Computed values

* diamond-cubic Ge: PW91 B<sub>0</sub> 61 GPa [lab value: bulk modulus = 75 GPa (diamond, single crystal, adiabatic)]
* Pt<sub>2</sub>CuAl<sub>6</sub> in #164: PET-OMAD-S (machine-learned potential) B<sub>0</sub> 110 GPa
* Th<sub>4</sub>As<sub>3</sub>PTe<sub>4</sub> in #121: DFT (r2SCAN) B<sub>0</sub> 78 GPa
* Ti2MoWSi8 in C222: PET-OMAD-S (machine-learned potential) B<sub>0</sub> 169 GPa
* Cd<sub>12</sub>S<sub>10</sub>TeSe in #1: PET-MAD-S 1.6 (machine-learned potential) B<sub>0</sub> 57 GPa
* Ba4I5Cl3 in Pm: DFT (r2SCAN) B<sub>0</sub> 24 GPa
* TiNbInC in #187: PET-OMat-S (machine-learned potential) B<sub>0</sub> 130 GPa
* B1 NbC: PET-OMat-S (machine-learned potential) B<sub>0</sub> 284 GPa [lab value: bulk modulus = 320 GPa (298 K, isothermal)]